Compound & Symmetry & Functional & Result \\
\hline
monoclinic Ag1 F3 Rb1 Tl1 & P2₁/m & r²SCAN shifted to the HSE06 gap & refractive index for 589 nm light polarised at an angle of 4° to the a-axis 1.87; refractive index for 589 nm light polarised parallel to the b-axis 2.19; refractive index approximately perpendicular to (001) at a wavelength of 589 nm 2.38 \\
CsLiPaTe4 & P21/m & r²SCAN+rVV10 & shortest Li–Te distance 2.62 angstrom; shortest Pa–Te distance 2.93 angstrom; shortest Cs–Te distance 3.68 angstrom \\